rev-vdW-DF2//r2SCAN+rVV10 gives the reaction Al(CH3)2* → AlCH3* + CH3(g) (desorption of a radical) at a surface As atom on otherwise clean InAs(110) surface (1.57 nm² supercell) (remark: not checked against measurements) a desorption energy of 2.79 eV. RPBE//r2SCAN+rVV10 gives the reaction In(CH3)2* → InCH3* + CH3(g) (desorption of a radical) at a surface P atom on otherwise clean InP(110) surface (1.47 nm² supercell) (remark: not checked against measurements; includes a rearrangement of the surface) a desorption energy of 1.60 eV. rev-vdW-DF2//r2SCAN+rVV10 gives the reaction In(CH3)2* → InCH3* + CH3(g) (desorption of a radical) at a surface As atom on otherwise clean AlAs(110) surface (1.36 nm² supercell) (remark: not checked against measurements) a desorption energy of 2.20 eV.